[r2SCAN meta-GGA] substitutional Pt on the Hf site in amorphous Hf41Si11N48, mean over sites (remark: not checked against measurements; a learned potential made the glass; some hops differ from the host atom's; some hops don't start from their lowest state; some hops end in hardly any well; sites were chosen for an easy hop of the host's atom): vacancy-hop activation energy relative to Hf self-diffusion (migration barrier difference minus binding energy) = -0.01 eV